Relaxed structures from a DFT study of N on Si's site at the C core of the basal 90° Shockley partial in SiC (P63mc)

They can include metastable forms and reference structures, such as a clean host or a free molecule. Learned potentials proposed many of the starting structures, and made any amorphous part.

The defect in the dipole's cell (C448NSi447, charge +1), relaxed in r2SCAN:
896
Lattice="19.5304 -20.1947 -1.4829 17.7455 20.1947 1.5496 0 0 12.3107" pbc="T T T"
C 7.018 -2.965 -0.063
Si 5.336 -2.254 -0.087
C 19.108 -17.97 -0.032
Si 20.904 -17.345 -0.031
C 20.988 -15.452 -0.008
C 15.691 -15.423 -0.014
Si 17.464 -14.8 -0.008
Si 22.779 -14.829 -0.002
C 17.5 -12.906 0.013
C 22.817 -12.925 0.022
Si 15.737 -12.273 0.015
Si 21.043 -12.287 0.021
Si 26.394 -12.323 0.043
C 10.43 -10.412 0.027
C 15.736 -10.392 0.033
C 21.053 -10.391 0.039
C 26.402 -10.405 0.049
Si 13.963 -9.774 0.035
Si 19.272 -9.759 0.04
Si 24.621 -9.752 0.047
C 8.649 -7.947 0.011
C 29.973 -7.829 0.049
Si 10.42 -7.353 0.043
C 31.812 -5.318 0.026
Si 6.936 -4.846 -0.019
Si 28.178 -4.577 0.034
C 33.736 -2.812 -0.006
C 28.168 -2.603 0
Si 31.967 -2.15 -0.023
C 13.938 -7.892 0.055
C 19.248 -7.861 0.059
C 24.616 -7.834 0.062
Si 15.694 -7.252 0.061
Si 21.021 -7.23 0.064
Si 26.399 -7.18 0.064
C 10.413 -5.499 0.072
C 15.637 -5.364 0.085
C 20.965 -5.338 0.085
C 26.382 -5.259 0.078
Si 12.139 -4.814 0.083
Si 17.388 -4.723 0.087
Si 22.735 -4.693 0.092
C 12.09 -2.928 0.12
C 17.267 -2.83 0.109
C 22.616 -2.799 0.122
Si 15.475 -2.21 0.113
Si 20.789 -2.186 0.114
Si 26.223 -2.076 0.13
C 15.253 -0.326 0.131
C 20.57 -0.302 0.133
Si 13.447 0.311 0.133
Si 18.766 0.326 0.12
Si 10.357 -2.359 0.197
Si 24.045 0.369 0.191
C 25.84 -0.22 0.298
C 10.041 -0.43 0.605
C 8.43 -0.518 1.155
C 29.622 -0.195 1.302
C 2.945 -0.32 1.421
Si 4.773 0.289 1.377
Si 31.412 0.386 1.424
C 4.952 2.177 1.437
Si 6.793 2.755 1.44
Si 18.247 -17.332 1.508
C 23.664 -15.477 1.533
C 18.331 -15.44 1.528
Si 14.834 -14.775 1.528
Si 20.112 -14.812 1.533
C 14.858 -12.891 1.55
Si 7.768 -7.351 1.544
C 7.783 -5.491 1.529
C 4.437 -2.878 1.458
C 30.999 -2.76 1.529
Si 7.907 -2.37 1.451
Si 2.712 -2.216 1.459
Si 34.669 -2.185 1.527
Si 29.208 -2.051 1.499
C 34.883 -0.291 1.49
Si 36.686 0.334 1.504
C 31.588 2.276 1.498
Si 33.362 2.883 1.512
Si 28.168 3.021 1.524
C 6.832 4.659 1.495
C 28.18 4.87 1.541
Si 29.95 5.452 1.539
C 8.643 7.2 1.549
C 12.208 9.773 1.546
Si 10.431 10.434 1.54
Si 15.778 10.408 1.548
C 15.8 12.309 1.529
C 21.101 12.285 1.537
Si 17.584 12.931 1.528
Si 22.873 12.888 1.54
Si 12.241 12.973 1.526
C 17.644 14.824 1.509
C 22.912 14.768 1.52
Si 14.098 15.485 1.503
Si 19.433 15.451 1.506
C 19.556 17.349 1.478
Si 17.811 17.995 1.475
C 25.492 -12.955 1.573
C 20.153 -12.913 1.555
Si 13.093 -12.269 1.552
Si 18.384 -12.281 1.556
Si 23.715 -12.298 1.566
C 13.088 -10.401 1.569
C 18.388 -10.391 1.575
C 23.727 -10.393 1.582
Si 11.313 -9.803 1.569
Si 16.613 -9.761 1.576
Si 21.943 -9.756 1.582
Si 27.293 -9.753 1.591
C 11.3 -7.938 1.582
C 16.585 -7.869 1.596
C 21.927 -7.851 1.6
C 27.296 -7.824 1.599
Si 13.051 -7.291 1.596
Si 18.35 -7.24 1.601
Si 23.707 -7.211 1.605
Si 29.079 -7.173 1.587
C 13.009 -5.41 1.623
C 18.289 -5.351 1.622
C 23.663 -5.312 1.625
C 29.092 -5.238 1.575
Si 9.543 -4.915 1.608
Si 14.739 -4.736 1.625
Si 20.05 -4.712 1.628
Si 30.923 -4.661 1.562
Si 25.444 -4.647 1.628
C 19.926 -2.818 1.65
Si 18.118 -2.197 1.648
N 10.922 0.265 1.618
C 10.616 1.904 1.59
C 15.94 2.208 1.634
C 21.25 2.23 1.64
C 26.431 2.39 1.636
Si 12.345 2.752 1.613
Si 17.706 2.841 1.629
Si 22.989 2.877 1.641
C 12.241 4.653 1.587
C 17.618 4.729 1.604
C 22.923 4.762 1.608
Si 8.64 5.263 1.551
Si 14.029 5.328 1.591
Si 19.384 5.367 1.603
Si 24.666 5.432 1.595
C 13.993 7.235 1.572
C 19.342 7.259 1.581
C 24.645 7.303 1.578
C 29.955 7.323 1.56
Si 12.207 7.86 1.562
Si 17.562 7.882 1.575
Si 22.871 7.895 1.579
Si 28.181 7.923 1.564
C 17.552 9.772 1.556
C 22.858 9.769 1.564
Si 21.09 10.397 1.557
Si 26.398 10.382 1.569
C 9.561 -3.075 1.669
C 14.619 -2.828 1.651
C 25.348 -2.747 1.666
Si 12.824 -2.221 1.66
Si 23.484 -2.157 1.665
C 12.456 -0.269 1.656
C 17.907 -0.312 1.66
C 23.215 -0.279 1.716
Si 16.095 0.317 1.663
Si 21.416 0.339 1.676
Si 26.623 0.544 1.88
Si 7.505 0.195 2.759
Si 28.833 0.548 2.805
C 5.637 -0.374 2.892
C 19.108 -17.97 3.045
Si 20.905 -17.346 3.046
Si 6.931 -4.863 3.049
C 7.012 -2.986 2.995
Si 5.329 -2.266 2.984
C 32.239 -0.263 2.977
Si 2.077 0.32 2.965
Si 34.038 0.35 3.023
C 7.708 2.07 2.978
C 2.248 2.211 2.986
C 34.208 2.24 3.049
C 29.01 2.395 3.041
Si 4.061 2.823 2.981
Si 30.769 2.944 3.044
Si 5.936 5.324 3.032
C 14.975 14.84 3.046
Si 22.067 15.419 3.049
Si 16.777 15.465 3.043
C 16.896 17.363 3.018
C 20.988 -15.453 3.069
C 15.691 -15.423 3.064
Si 17.464 -14.8 3.07
Si 22.78 -14.829 3.075
C 17.5 -12.906 3.091
C 22.818 -12.925 3.099
Si 15.737 -12.273 3.092
Si 21.043 -12.287 3.098
Si 26.395 -12.325 3.117
C 10.429 -10.412 3.104
C 15.735 -10.392 3.111
C 21.053 -10.391 3.117
C 26.403 -10.406 3.126
Si 13.963 -9.774 3.112
Si 19.272 -9.759 3.117
Si 24.622 -9.752 3.125
C 8.647 -7.947 3.089
C 13.938 -7.892 3.13
C 19.248 -7.861 3.136
C 24.616 -7.834 3.14
C 29.973 -7.829 3.126
Si 10.419 -7.354 3.12
Si 15.693 -7.251 3.136
Si 21.021 -7.23 3.141
Si 26.399 -7.18 3.141
C 10.407 -5.498 3.147
C 31.812 -5.319 3.104
Si 28.179 -4.577 3.112
C 33.737 -2.812 3.071
C 28.168 -2.603 3.077
Si 31.967 -2.15 3.054
Si 9.585 2.596 3.1
C 9.554 4.562 3.085
C 14.939 4.711 3.138
C 20.278 4.738 3.146
C 25.547 4.833 3.135
C 30.814 4.819 3.072
Si 11.329 5.28 3.116
Si 16.715 5.356 3.137
Si 22.033 5.382 3.143
Si 27.302 5.467 3.091
C 11.314 7.205 3.101
C 16.673 7.253 3.116
C 21.998 7.269 3.121
C 27.296 7.329 3.101
Si 9.536 7.855 3.086
Si 14.887 7.872 3.108
Si 20.222 7.884 3.117
Si 25.521 7.913 3.114
C 9.539 9.779 3.078
C 14.883 9.771 3.089
C 20.209 9.768 3.098
C 25.512 9.776 3.109
Si 13.106 10.414 3.083
Si 18.439 10.404 3.091
Si 23.739 10.386 3.101
C 13.127 12.326 3.067
C 18.458 12.3 3.071
C 23.741 12.262 3.084
Si 14.919 12.944 3.064
Si 20.233 12.917 3.071
C 20.289 14.807 3.05
C 15.634 -5.362 3.157
C 20.964 -5.338 3.162
C 26.382 -5.258 3.156
Si 12.127 -4.8 3.16
Si 17.385 -4.721 3.163
Si 22.735 -4.693 3.169
C 12.046 -2.888 3.202
C 17.259 -2.827 3.182
C 22.615 -2.799 3.199
Si 10.27 -2.406 3.239
Si 15.46 -2.208 3.189
Si 20.788 -2.186 3.191
Si 26.223 -2.076 3.207
C 15.194 -0.325 3.191
C 20.568 -0.302 3.209
Si 13.351 0.308 3.229
Si 18.763 0.326 3.195
C 13.25 2.185 3.183
C 18.606 2.217 3.173
C 23.868 2.26 3.187
Si 15.029 2.823 3.17
Si 20.359 2.852 3.173
Si 25.571 2.971 3.173
Si 24.046 0.369 3.269
C 25.84 -0.22 3.376
C 9.628 -0.727 3.909
C 8.218 -0.603 4.302
C 29.622 -0.195 4.379
C 4.438 -2.879 4.538
Si 2.711 -2.218 4.536
C 2.937 -0.322 4.495
Si 4.76 0.288 4.46
Si 31.413 0.386 4.502
C 4.948 2.176 4.512
Si 6.785 2.76 4.521
C 18.012 19.891 4.524
Si 18.248 -17.332 4.586
C 23.664 -15.475 4.609
C 18.332 -15.441 4.606
Si 14.835 -14.775 4.606
Si 20.113 -14.812 4.611
C 14.858 -12.891 4.628
C 20.153 -12.913 4.633
Si 13.093 -12.269 4.629
Si 18.384 -12.281 4.634
Si 23.715 -12.298 4.643
C 13.088 -10.401 4.646
Si 11.313 -9.804 4.646
Si 7.764 -7.355 4.623
C 7.774 -5.493 4.611
Si 30.924 -4.661 4.64
C 30.999 -2.76 4.607
Si 7.827 -2.459 4.56
Si 34.669 -2.185 4.604
Si 29.208 -2.051 4.576
C 34.883 -0.291 4.567
Si 36.686 0.333 4.581
C 31.589 2.276 4.575
Si 33.362 2.883 4.59
Si 28.168 3.021 4.602
C 6.83 4.662 4.566
C 28.18 4.87 4.618
Si 8.641 5.256 4.618
Si 29.95 5.452 4.617
C 8.645 7.196 4.619
C 13.994 7.238 4.65
C 29.955 7.323 4.637
Si 12.206 7.86 4.639
Si 28.181 7.923 4.641
C 12.207 9.773 4.623
C 17.552 9.771 4.633
C 22.857 9.767 4.642
Si 10.43 10.434 4.616
Si 15.777 10.407 4.625
Si 21.089 10.396 4.635
Si 26.398 10.381 4.647
C 15.8 12.309 4.606
C 21.099 12.283 4.615
Si 17.584 12.931 4.606
Si 22.87 12.883 4.618
Si 12.241 12.973 4.603
C 17.644 14.824 4.586
C 22.907 14.762 4.597
Si 19.433 15.45 4.583
Si 14.098 15.485 4.581
C 19.556 17.348 4.554
Si 17.81 17.995 4.552
C 25.493 -12.952 4.65
C 18.388 -10.391 4.652
C 23.727 -10.393 4.659
Si 16.613 -9.761 4.653
Si 21.943 -9.755 4.659
Si 27.292 -9.752 4.668
C 11.299 -7.939 4.659
C 16.584 -7.869 4.671
C 21.927 -7.851 4.677
C 27.296 -7.823 4.676
Si 13.05 -7.29 4.67
Si 18.35 -7.24 4.677
Si 23.706 -7.211 4.682
Si 29.079 -7.173 4.664
C 13.009 -5.408 4.693
C 18.288 -5.35 4.697
C 23.663 -5.311 4.702
C 29.092 -5.238 4.652
Si 9.54 -4.932 4.695
Si 14.745 -4.744 4.702
Si 20.049 -4.712 4.704
Si 25.444 -4.647 4.706
C 14.632 -2.849 4.728
C 19.924 -2.818 4.725
C 25.348 -2.747 4.743
Si 18.114 -2.198 4.722
Si 23.484 -2.157 4.742
C 17.896 -0.313 4.728
Si 16.077 0.314 4.731
C 10.512 2.075 4.712
C 15.937 2.204 4.711
C 21.25 2.23 4.717
C 26.432 2.39 4.714
Si 12.314 2.78 4.707
Si 17.704 2.839 4.707
Si 22.989 2.877 4.719
C 12.24 4.671 4.671
C 17.616 4.727 4.681
C 22.923 4.761 4.686
Si 14.027 5.334 4.671
Si 19.383 5.366 4.68
Si 24.666 5.432 4.673
C 19.341 7.258 4.658
C 24.645 7.303 4.656
Si 17.561 7.881 4.652
Si 22.871 7.894 4.657
C 9.529 -3.095 4.776
Si 12.849 -2.252 4.752
C 12.53 -0.371 4.808
C 23.215 -0.279 4.793
Si 21.415 0.339 4.752
Si 10.71 0.222 5.016
Si 26.623 0.544 4.958
Si 7.43 0.215 5.885
Si 28.833 0.548 5.883
C 5.597 -0.365 5.989
Si 2.074 0.32 6.045
C 19.108 -17.97 6.123
Si 20.905 -17.346 6.125
C 20.989 -15.453 6.146
C 15.691 -15.423 6.141
Si 17.465 -14.8 6.148
Si 6.921 -4.872 6.144
C 6.982 -3.003 6.111
C 33.737 -2.812 6.149
Si 5.312 -2.262 6.078
Si 31.968 -2.15 6.132
C 32.24 -0.263 6.055
Si 34.038 0.349 6.101
C 7.679 2.101 6.058
C 2.247 2.21 6.063
C 34.209 2.24 6.127
C 29.01 2.395 6.119
Si 4.059 2.824 6.06
Si 30.769 2.944 6.122
Si 5.936 5.328 6.109
C 13.126 12.326 6.144
C 18.457 12.299 6.148
Si 14.919 12.944 6.142
Si 20.232 12.916 6.149
C 14.976 14.84 6.123
C 20.288 14.806 6.128
Si 22.066 15.416 6.128
Si 16.777 15.465 6.121
C 16.896 17.363 6.096
Si 22.78 -14.829 6.153
C 17.501 -12.906 6.169
C 22.818 -12.924 6.177
Si 15.737 -12.273 6.17
Si 21.044 -12.287 6.176
Si 26.391 -12.317 6.197
C 10.43 -10.411 6.182
C 15.735 -10.392 6.188
C 21.053 -10.391 6.194
C 26.4 -10.401 6.204
Si 13.962 -9.774 6.189
Si 19.272 -9.759 6.195
Si 24.62 -9.75 6.203
C 8.646 -7.95 6.168
C 13.937 -7.892 6.206
C 19.248 -7.861 6.213
C 24.615 -7.833 6.218
C 29.972 -7.829 6.204
Si 10.419 -7.359 6.202
Si 15.694 -7.254 6.214
Si 21.021 -7.23 6.219
Si 26.399 -7.18 6.219
C 10.41 -5.508 6.231
C 15.638 -5.368 6.235
C 20.964 -5.338 6.238
C 26.382 -5.258 6.233
C 31.812 -5.319 6.181
Si 12.135 -4.816 6.243
Si 17.388 -4.724 6.24
Si 22.735 -4.693 6.247
Si 28.179 -4.577 6.189
C 28.168 -2.603 6.155
C 18.605 2.216 6.248
Si 9.538 2.689 6.212
Si 15.024 2.823 6.246
Si 20.359 2.852 6.25
C 9.533 4.615 6.185
C 14.938 4.711 6.216
C 20.277 4.738 6.224
C 25.547 4.833 6.212
C 30.814 4.818 6.15
Si 11.325 5.297 6.2
Si 16.714 5.356 6.215
Si 22.033 5.382 6.22
Si 27.302 5.467 6.168
C 11.314 7.216 6.181
C 16.673 7.253 6.194
C 21.998 7.268 6.199
C 27.297 7.329 6.179
Si 9.534 7.857 6.162
Si 14.888 7.874 6.186
Si 20.222 7.883 6.194
Si 25.521 7.913 6.191
C 9.537 9.78 6.155
C 14.883 9.772 6.167
C 20.208 9.767 6.176
C 25.512 9.775 6.186
Si 13.105 10.415 6.16
Si 18.439 10.403 6.169
Si 23.738 10.384 6.179
C 23.738 12.259 6.162
C 12.071 -2.927 6.284
C 17.266 -2.831 6.26
C 22.615 -2.799 6.275
Si 10.309 -2.412 6.339
Si 15.472 -2.216 6.268
Si 20.787 -2.186 6.267
Si 26.223 -2.076 6.285
C 15.234 -0.33 6.284
C 20.566 -0.303 6.283
Si 13.414 0.285 6.329
Si 18.76 0.324 6.268
Si 24.045 0.369 6.346
C 13.244 2.174 6.256
C 23.868 2.26 6.264
Si 25.571 2.971 6.25
C 25.84 -0.22 6.453
C 9.872 -0.579 6.656
C 8.318 -0.571 7.271
C 29.622 -0.195 7.457
Si 4.743 0.293 7.546
C 4.428 -2.879 7.624
Si 7.882 -2.403 7.621
Si 2.705 -2.215 7.62
C 2.926 -0.32 7.581
C 34.884 -0.291 7.646
Si 31.413 0.386 7.58
C 4.939 2.182 7.595
Si 6.774 2.772 7.604
C 6.824 4.674 7.65
C 19.555 17.348 7.633
Si 17.81 17.995 7.63
C 18.011 19.891 7.602
Si 18.248 -17.332 7.664
C 23.662 -15.474 7.69
C 18.332 -15.44 7.683
Si 14.835 -14.775 7.684
Si 20.113 -14.812 7.689
C 14.858 -12.891 7.705
C 20.154 -12.913 7.711
C 25.492 -12.949 7.731
Si 13.093 -12.269 7.707
Si 18.384 -12.281 7.711
Si 23.715 -12.296 7.722
C 13.088 -10.401 7.724
C 18.389 -10.392 7.73
C 23.726 -10.392 7.737
Si 11.313 -9.804 7.726
Si 16.613 -9.762 7.731
Si 21.943 -9.755 7.737
Si 27.292 -9.75 7.747
C 11.3 -7.939 7.741
C 16.585 -7.871 7.75
Si 7.765 -7.355 7.703
Si 29.079 -7.173 7.742
C 7.777 -5.498 7.692
C 29.092 -5.238 7.73
Si 30.924 -4.661 7.717
C 30.999 -2.76 7.684
Si 34.67 -2.185 7.682
Si 29.208 -2.051 7.654
Si 36.687 0.333 7.66
C 31.589 2.276 7.653
Si 33.362 2.883 7.667
Si 28.168 3.021 7.679
C 12.242 4.675 7.747
C 28.18 4.87 7.696
Si 8.629 5.286 7.707
Si 14.027 5.336 7.748
Si 29.95 5.452 7.694
C 8.64 7.214 7.703
C 13.995 7.241 7.727
C 19.342 7.259 7.736
C 24.645 7.302 7.734
C 29.956 7.323 7.715
Si 12.207 7.865 7.717
Si 17.562 7.881 7.73
Si 22.871 7.894 7.735
Si 28.181 7.923 7.719
C 12.207 9.776 7.701
C 17.552 9.772 7.71
C 22.857 9.767 7.72
Si 10.429 10.435 7.694
Si 15.777 10.408 7.703
Si 21.088 10.394 7.712
Si 26.397 10.38 7.725
C 15.8 12.31 7.684
C 21.097 12.281 7.693
Si 17.583 12.931 7.684
Si 22.866 12.88 7.697
Si 12.241 12.973 7.681
C 17.644 14.824 7.664
C 22.9 14.755 7.678
Si 19.433 15.45 7.662
Si 14.098 15.485 7.659
C 21.926 -7.851 7.755
C 27.296 -7.822 7.754
Si 13.052 -7.294 7.75
Si 18.35 -7.241 7.755
Si 23.706 -7.211 7.76
C 13.015 -5.418 7.776
C 18.29 -5.352 7.775
C 23.663 -5.311 7.779
Si 9.538 -4.92 7.773
Si 14.75 -4.749 7.781
Si 20.051 -4.713 7.782
Si 25.444 -4.647 7.783
C 9.551 -3.089 7.848
C 14.645 -2.854 7.807
C 19.928 -2.819 7.803
C 25.348 -2.747 7.821
Si 12.864 -2.257 7.83
Si 18.121 -2.2 7.8
Si 23.483 -2.157 7.819
C 17.912 -0.314 7.809
Si 16.102 0.313 7.815
Si 21.414 0.338 7.828
C 10.514 2.087 7.788
C 15.94 2.204 7.787
C 21.25 2.23 7.793
C 26.431 2.39 7.791
Si 12.309 2.777 7.785
Si 17.706 2.84 7.783
Si 22.989 2.877 7.796
C 17.618 4.727 7.758
C 22.923 4.761 7.763
Si 19.383 5.366 7.757
Si 24.666 5.432 7.75
C 12.571 -0.373 7.898
C 23.214 -0.279 7.87
Si 26.623 0.544 8.036
Si 10.71 0.197 8.07
Si 7.487 0.211 8.932
C 5.625 -0.361 9.048
Si 28.833 0.548 8.96
Si 5.33 -2.256 9.147
C 32.24 -0.263 9.133
Si 2.075 0.321 9.128
C 7.692 2.104 9.126
C 2.246 2.212 9.145
Si 4.058 2.826 9.142
C 19.107 -17.969 9.202
Si 20.904 -17.345 9.204
C 20.988 -15.452 9.225
C 15.691 -15.423 9.219
Si 17.465 -14.8 9.225
Si 22.779 -14.828 9.232
C 17.501 -12.906 9.246
Si 15.738 -12.274 9.248
C 8.648 -7.947 9.247
Si 6.932 -4.853 9.215
C 7.011 -2.977 9.172
C 33.737 -2.811 9.227
C 28.168 -2.602 9.233
Si 31.967 -2.15 9.21
Si 34.038 0.35 9.179
C 34.209 2.24 9.204
C 29.01 2.395 9.196
Si 30.769 2.944 9.199
C 30.814 4.819 9.228
Si 5.934 5.332 9.191
Si 27.302 5.467 9.246
Si 9.534 7.862 9.244
C 9.537 9.783 9.235
C 14.884 9.773 9.245
Si 13.106 10.416 9.238
Si 18.439 10.404 9.247
C 13.126 12.327 9.223
C 18.457 12.299 9.227
C 23.738 12.258 9.241
Si 14.919 12.944 9.22
Si 20.232 12.916 9.227
C 14.976 14.841 9.201
C 20.286 14.806 9.207
Si 22.064 15.417 9.209
Si 16.777 15.465 9.199
C 16.897 17.363 9.174
C 22.818 -12.924 9.256
Si 21.043 -12.286 9.254
Si 26.393 -12.32 9.277
C 10.429 -10.412 9.26
C 15.736 -10.392 9.266
C 21.053 -10.391 9.272
C 26.401 -10.402 9.283
Si 13.963 -9.776 9.267
Si 19.272 -9.759 9.273
Si 24.62 -9.75 9.281
C 13.939 -7.895 9.286
C 19.248 -7.861 9.291
C 24.615 -7.833 9.296
C 29.973 -7.828 9.282
Si 10.418 -7.351 9.281
Si 15.695 -7.256 9.292
Si 21.021 -7.23 9.297
Si 26.399 -7.18 9.297
C 10.409 -5.496 9.312
C 15.641 -5.37 9.315
C 20.964 -5.338 9.317
C 26.382 -5.258 9.311
C 31.812 -5.318 9.259
Si 12.138 -4.814 9.319
Si 17.39 -4.725 9.319
Si 22.735 -4.693 9.325
Si 28.178 -4.577 9.267
C 17.274 -2.832 9.339
Si 15.482 -2.215 9.345
Si 20.789 -2.187 9.346
Si 18.768 0.324 9.349
C 13.255 2.177 9.329
C 18.608 2.216 9.325
C 23.867 2.26 9.342
Si 9.551 2.701 9.277
Si 15.03 2.825 9.32
Si 20.361 2.852 9.327
Si 25.571 2.97 9.328
C 9.534 4.626 9.262
C 14.942 4.714 9.292
C 20.278 4.738 9.301
C 25.547 4.833 9.29
Si 11.327 5.303 9.276
Si 16.717 5.357 9.292
Si 22.034 5.382 9.298
C 11.314 7.22 9.258
C 16.675 7.254 9.271
C 21.998 7.268 9.277
C 27.297 7.329 9.256
Si 14.889 7.876 9.263
Si 20.222 7.884 9.273
Si 25.521 7.913 9.269
C 20.208 9.768 9.254
C 25.512 9.775 9.265
Si 23.738 10.384 9.257
C 12.082 -2.927 9.362
C 22.616 -2.799 9.354
Si 10.323 -2.4 9.409
Si 26.223 -2.076 9.363
C 15.256 -0.329 9.364
C 20.571 -0.303 9.363
Si 13.438 0.288 9.4
Si 24.044 0.369 9.424
C 25.839 -0.22 9.531
C 9.901 -0.569 9.718
C 8.328 -0.551 10.359
C 29.622 -0.195 10.535
Si 4.776 0.291 10.62
Si 18.247 -17.332 10.742
C 4.44 -2.875 10.697
Si 7.89 -2.382 10.694
Si 2.714 -2.214 10.695
Si 29.208 -2.051 10.732
C 2.945 -0.319 10.659
C 34.883 -0.291 10.724
Si 36.685 0.334 10.739
Si 31.413 0.386 10.657
C 4.949 2.18 10.672
C 31.588 2.276 10.731
Si 6.786 2.765 10.677
Si 33.362 2.883 10.745
C 6.828 4.669 10.728
C 17.643 14.824 10.742
Si 14.098 15.485 10.736
Si 19.432 15.451 10.741
C 19.553 17.349 10.714
Si 17.809 17.995 10.71
C 18.01 19.891 10.684
C 23.663 -15.476 10.768
C 18.331 -15.44 10.761
Si 14.835 -14.775 10.761
Si 20.112 -14.811 10.767
C 25.493 -12.954 10.809
C 14.858 -12.891 10.783
C 20.153 -12.913 10.789
Si 13.093 -12.269 10.785
Si 18.384 -12.281 10.789
Si 23.715 -12.298 10.8
C 13.088 -10.401 10.802
C 18.388 -10.391 10.808
C 23.727 -10.393 10.815
Si 11.314 -9.804 10.802
Si 16.613 -9.761 10.81
Si 21.943 -9.755 10.815
Si 27.293 -9.751 10.825
C 11.302 -7.939 10.816
C 16.585 -7.869 10.83
C 21.927 -7.851 10.833
C 27.296 -7.823 10.832
Si 7.769 -7.344 10.779
Si 13.053 -7.294 10.827
Si 18.35 -7.24 10.834
Si 23.706 -7.211 10.838
Si 29.079 -7.173 10.82
C 7.784 -5.481 10.768
C 29.092 -5.238 10.808
Si 30.924 -4.661 10.795
C 30.999 -2.76 10.762
Si 34.669 -2.185 10.76
C 10.535 2.096 10.843
Si 28.168 3.021 10.757
C 12.247 4.681 10.82
C 17.62 4.729 10.836
C 22.923 4.761 10.841
C 28.18 4.87 10.774
Si 8.635 5.275 10.789
Si 14.031 5.34 10.824
Si 19.385 5.367 10.835
Si 24.666 5.432 10.828
Si 29.95 5.453 10.772
C 8.642 7.208 10.785
C 13.997 7.243 10.804
C 19.342 7.259 10.814
C 24.645 7.302 10.812
C 29.956 7.323 10.793
Si 12.208 7.864 10.796
Si 17.562 7.882 10.808
Si 22.871 7.895 10.813
Si 28.181 7.923 10.797
C 12.208 9.776 10.78
C 17.552 9.772 10.789
C 22.857 9.768 10.799
Si 10.43 10.435 10.773
Si 15.777 10.408 10.781
Si 21.089 10.397 10.79
Si 26.398 10.381 10.804
C 15.8 12.31 10.762
C 21.1 12.284 10.771
Si 17.583 12.931 10.762
Si 22.871 12.886 10.774
Si 12.241 12.973 10.759
C 22.908 14.764 10.755
C 13.017 -5.418 10.853
C 18.29 -5.352 10.855
C 23.663 -5.312 10.858
Si 9.545 -4.896 10.856
Si 14.751 -4.747 10.857
Si 20.051 -4.713 10.861
Si 25.444 -4.647 10.861
C 9.566 -3.048 10.94
C 14.651 -2.853 10.883
C 19.928 -2.819 10.883
C 25.348 -2.747 10.899
Si 12.875 -2.252 10.9
Si 18.122 -2.199 10.881
Si 23.484 -2.157 10.898
C 17.918 -0.314 10.89
C 23.215 -0.279 10.949
Si 16.112 0.315 10.893
Si 21.415 0.339 10.908
C 15.948 2.207 10.862
C 21.249 2.23 10.872
C 26.431 2.39 10.869
Si 12.323 2.789 10.851
Si 17.71 2.842 10.86
Si 22.989 2.877 10.874
C 12.59 -0.366 10.959
Si 10.744 0.218 11.122
Si 26.623 0.544 11.113
Si 7.54 0.208 12.02
Si 28.833 0.548 12.038
C 5.658 -0.364 12.134
C 32.239 -0.263 12.21
Si 2.08 0.321 12.201
C 7.707 2.099 12.202
C 2.248 2.212 12.221
Si 4.062 2.824 12.217
Si 34.037 0.35 12.257
C 34.208 2.24 12.282
C 29.01 2.395 12.274
Si 9.574 2.652 12.339
Si 30.769 2.944 12.277
C 9.548 4.596 12.349
C 30.814 4.819 12.305
Si 5.936 5.325 12.268
Si 27.302 5.467 12.324
C 11.315 7.213 12.336
C 16.675 7.255 12.349
C 27.296 7.329 12.334
Si 9.535 7.858 12.323
Si 14.889 7.874 12.342
Si 25.521 7.913 12.347
C 9.538 9.781 12.313
C 14.883 9.772 12.324
C 20.209 9.769 12.332
C 25.512 9.776 12.342
Si 13.106 10.415 12.316
Si 18.439 10.404 12.325
Si 23.74 10.387 12.335
C 13.126 12.327 12.301
C 18.458 12.3 12.304
C 23.742 12.264 12.318
Si 14.919 12.944 12.298
Si 20.234 12.918 12.305
C 14.975 14.84 12.279
C 20.29 14.808 12.284
Si 22.069 15.421 12.284
Si 16.777 15.465 12.277
C 16.895 17.363 12.253
C 13.274 2.188 12.389
C 18.607 2.217 12.406
C 23.867 2.26 12.42
Si 15.041 2.832 12.393
Si 20.36 2.853 12.406
Si 25.571 2.971 12.406
C 14.945 4.717 12.369
C 20.278 4.739 12.379
C 25.547 4.833 12.368
Si 11.331 5.291 12.353
Si 16.719 5.36 12.37
Si 22.034 5.382 12.376
C 21.998 7.269 12.355
Si 20.222 7.885 12.35
C 18.014 19.891 13.759
